{"formula": "vacant Ga site near the interface of an amorphous HfO2 overlayer on amorphous InGa3Zn2O8", "case": "d_int = 3.0 Å (in a-InGa3Zn2O8, from interface #1)", "xc": "HISS", "remark": "one site in one model; includes a wider rearrangement of the stack; the same calculation in HSE06 missed its lab check", "transition level above valence band of amorphous InGa3Zn2O8 (0/-3) [eV]": 2.68}
{"formula": "SiO2/Si(001) (model 3)", "case": "Si atom (bonded to 3 O at 1.64 Å and 1 Si at 2.43 Å; 1.4 Å into the amorphous SiO2 from the interface) in a stack", "xc": "PBEsol ΔSCF on HSE06 geometries", "remark": "atoms' shifts narrowly missed their lab check; one small model of the interface; the frozen core made Si's shifts 12% too large in test molecules; includes this model's interface dipole", "core-level Si 2p binding-energy shift (relative to the mean line inside the Si) [eV]": 2.85, "initial-state part of the Si 2p shift (relative to the mean line inside the Si) [eV]": 1.66, "final-state (screening) part of the Si 2p shift (relative to the mean line inside the Si) [eV]": 1.19}
{"formula": "initially bare NiO(100), after replacing 2.9 O per nm² by 2 Cl each", "case": "reaction O(surface) + Cl2(g) → 2 Cl(surface) + 1/2 O2(g), A = 1.38 nm² per surface cell", "xc": "r2SCAN+rVV10", "remark": "not checked against measurements; a rebuilt layer, which a real surface needn't reach", "mean reaction energy (from zero up to this coverage) [eV]": -0.95}
{"formula": "m-ZrO2 (111) slab in vacuum (P21/c, 10 cation layers)", "case": "no adsorbates", "xc": "r2SCAN+rVV10", "remark": "the same calculation in HSE06 missed its lab check; the k-mesh can miss a band edge", "ionisation energy (from the bulk band edge, mean of both faces) [eV]": 7.25}
{"formula": "SiH2Cl2 adsorbed on Si-terminated CoSi2(111) precovered with 5.4 SiCl per nm²", "case": "1.12 nm² cell", "xc": "r2SCAN+rVV10//rev-vdW-DF2", "remark": "the same calculation in rev-vdW-DF2 missed its lab check on clean surfaces", "adsorption energy (negative if bound) [eV]": -0.51, "change in adsorption energy from the clean surface (positive if weaker) [eV]": -0.14}
{"formula": "the gas-phase silylation MoO2Cl2 + Si2Cl6 → MoO2(SiCl3)Cl + SiCl4", "xc": "ωB97X-D3(BJ)", "Mo-Cl distance (reacting bond in the first reactant) [Å]": 2.24, "Mo-Cl Mayer bond order (reacting bond in the first reactant)": 1.00, "Hirshfeld charge on the Mo in the first reactant [e]": 0.89, "Si-Si distance (reacting bond in the second reactant) [Å]": 2.31, "Si-Si Mayer bond order (reacting bond in the second reactant)": 0.90, "Hirshfeld charge on the Si at the reaction site in the second reactant [e]": 0.24}
{"formula": "α-AlF3, (11-20) surface", "case": "reaction Al* + 3 F* + 2 Al(CH3)3(g) → Al vacancy + 3 AlF(CH3)2(g) at a top Al atom (originally bonded to 5 F), A = 1.39 nm² per surface cell", "xc": "HSE06-D3(BJ)//r2SCAN+rVV10", "remark": "r2SCAN+rVV10 missed its lab check on which materials etch", "overall reaction energy per atom removed [eV]": 3.37}
{"formula": "wurtzite Al0.67Sc0.33N with 8.33% Si on the cation sublattice and 8.33% C on the anion sublattice", "case": "unstressed, disorder represented by a single Al28Sc16Si4C4N44 quasirandom cell", "xc": "r2SCAN+rVV10", "remark": "this method missed its lab check", "electromechanical coupling kt² [%]": 22.0}